Task: estimate the DFT-r2SCAN result for Cu2Ga2SF6 [Fd-3m].
Answer: total magnetic moment per atom 0.00 μB/atom